{"compound": "a free-standing (010) film of 6 cation layers cut from polar orthorhombic (Pmn21) HfO2", "system": "indexed on a 3.4 × 5.1 × 3.8 Å cell, with 1 H2O taken up on each face per 26 Å² cell", "method": "one-shot HSE06 on r2SCAN+rVV10 orbitals and geometries", "remark": "the same calculation in r2SCAN+rVV10 missed its lab check", "γ_surf (mean of both faces, relative to the crystal and free H2O at 0 K) [J m⁻²]": 0.4, "binding energy per adsorbed H2O relative to the pristine film (negative for favorable binding) [eV]": -0.762}
{"compound": "substrate-free Hf0.5Zr0.5O2 film 5 cation layers thick, cut parallel to the (010) plane of the monoclinic P21/c crystal", "system": "Hf and Zr in alternate planes, bare", "method": "r2SCAN on r2SCAN+rVV10 geometries", "remark": "not checked against measurements", "γ_surf (mean of both faces) [J m⁻²]": 1.5, "total energy relative to the bulk m-phase (P21/c) [meV per cation]": 488.8, "absolute vacuum-level difference between the two surfaces [eV]": 0.01}